Sc2Rh4Cu2B (I4/mmm), Al substituting for B, 1 in 4
functional: r²SCAN
substitution energy: 1.6 eV

Pt$_{8}$Ni (I4/mmm, No. 139)
functional: r²SCAN
density of states within about 0.2 eV of the Fermi level: 1.322 states/eV per atom
spin polarisation near the Fermi level: -33.97 %
largest spin moment on one atom: 1.137 μB

TiNiCuAl, (110) film, about 8 Å thick
functional: HSE
work function: 4.4 eV

CsCl-type IrAl, Al-site Sb, 1 out of 16
functional: r²SCAN+D3(BJ)-ATM
substitution energy: 4.9 eV

Rb$_{5}$TlCl$_{2}$Br$_{4}$ (Cm, No. 8)
functional: DD-PBE0
computed band gap: 6.6 eV

Ir$_{3}$Rh$_{5}$ (110) (P4/mmm, No. 123), 9.5 Å thick film
functional: r²SCAN
work function: 5.3 eV

L12 ZrAl3 (Pm-3m), (111) surface, 7.1 Å film
functional: r²SCAN
surface energy: 1.2 J/m²

BaIr$_{4}$In$_{6}$ (100) (I-42m, No. 121), 10.5 Å thick film
functional: GGA-PBEsol
work function: 4.1 eV

RbPd2F5 (Imma), neutral Pd vacancy (4-fold site), 32-atom cell, from the pure elements
functional: optB88-vdW
remark: doubtful: it includes the strain energy of another functional's geometry
defect formation energy: 0.4 eV

Mg$_{4}$Zr$_{4}$Pd$_{7}$Pt (Cm, No. 8)
functional: BEEF-vdW
volume: 19 Å³ per atom

CoFe (110) (Pm-3m, No. 221), 7.9 Å thick film
functional: HSE
density of states within about 0.2 eV of the Fermi level: 0.241 states/eV per atom
spin polarisation near the Fermi level: 24.27 %
largest spin moment on one atom: 3.362 μB

TaNi (P4/mmm, No. 123), neutral B at an interstitial site, nickel-rich, 32 atoms/cell
functional: GGA-PBEsol
defect formation energy: 0.2 eV

Mg$_{2}$Y$_{3}$In (110) (P4/mmm, No. 123), 5.3 Å thick film
functional: r²SCAN
mean distance to the nearest neighbour: 3.165 Å
distance between the film's outermost nuclei: 3.320 Å
shortest distance between two atoms: 3.149 Å

Ti$_{3}$Ir (110) (Fm-3m, No. 225), 4.4 Å thick film
functional: HSE
remark: doubtful: it includes the strain energy of another functional's geometry
surface energy: 2.0 J/m²

AgCu$_{6}$ (010) (Immm, No. 71), 3.5 Å thick film
functional: EAM (force field)
surface energy: 1.3 J/m²

CoCu (R-3m), (10-11) surface, 6.4 Å film
functional: r²SCAN
density of states within about 0.2 eV of the Fermi level: 0.684 states/eV per atom
spin polarisation near the Fermi level: -53.55 %
largest spin moment on one atom: 1.997 μB

Hf5S3Se7 (P3m1), Te substituting for S (site 1 of 3), 1 in 9
functional: rev-vdW-DF2
computed widest gap near the Fermi level: 0.301 eV
computed gap between filled and empty levels: 0.301 eV

Ta$_{5}$CN$_{4}$ (P-6m2, No. 187), N-site P (site 2 of 2), 1 out of 16
functional: rev-vdW-DF2
density of states within about 0.4 eV of the Fermi level: 0.312 states/eV per atom

Ba$_{3}$La$_{3}$As$_{2}$PSe$_{3}$ (Cm, No. 8)
functional: MS2
remark: doubtful: it includes the strain energy of another functional's geometry
energy of formation: -1.8 eV per atom

Bi3InTe6 (Cm), Zr substituting for Bi (site 3 of 3), 1 in 9
functional: LDA
remark: doubtful: the moment doesn't fit the electron count, so bands are partly filled on this k-mesh
net spin moment of the cell: 0.769 μB
largest spin moment on one atom: 0.047 μB

K2TiF5 (Immm), (100) surface, 9.9 Å film
functional: r²SCAN
surface energy: 0.5 J/m²

AgBS2, (100) film, about 13 Å thick (on the ordered crystal's own axes)
functional: HISS
ionization potential: 6.8 eV

Ba5Ag2Sn (Fmmm), Pb substituting for Ag, 1 in 8
functional: PET-MAD-S 1.6 (machine-learned potential)
substitution energy: -1.3 eV

Hf$_{4}$Nb$_{2}$Al$_{3}$C$_{3}$ (C2/c, No. 15)
functional: HSEsol
density of states within about 0.4 eV of the Fermi level: 0.271 states/eV per atom

ScIr$_{2}$In (P4/mmm, No. 123), neutral Sc vacancy, 32-atom simulation cell
functional: r²SCAN+SOC
density of states within about 0.4 eV of the Fermi level: 0.422 states/eV per atom

Mn$_{3}$Co (110) (Fm-3m, No. 225), 4.0 Å thick film
functional: HSE
net moment: 3.8 μB per atom

HfZr$_{2}$S$_{4}$Se$_{2}$ (P3m1, No. 156), Hf-site Lu, 1 out of 4
functional: r²SCAN+D3(BJ)
lattice constant a: 3.714 Å
lattice constant c: 17.71 Å
mean distance from the doped site to its 6 nearest neighbours: 2.684 Å
change in volume per atom: -0.237 %

Mn$_{5}$Ge, slab model of the (100) surface, thickness ≈ 7 Å, Fe substituted for the outermost Mn
functional: LDA
remark: doubtful
computed band gap: 0.0 eV

Pb$_{2}$SiGeO$_{6}$ (Fm-3m, No. 225)
functional: GGA-PBEsol
volume: 11 Å³ per atom

Fe3Al2Ge (P63/mmc), (10-10) surface, 4.2 Å film
functional: r²SCAN
computed band gap: 0.0 eV

ZrTiS$_{2}$Se$_{2}$ (P2/m, No. 10), isolated sheet, 1 monolayer
functional: r²SCAN+rVV10
remark: doubtful: it includes the strain energy of another functional's geometry
energy of formation: -1.5 eV per atom

K$_{2}$CdP$_{2}$O$_{7}$ (C2/c, No. 15)
functional: DSH
computed widest gap near the Fermi level: 8.254 eV
computed gap between filled and empty levels: 8.254 eV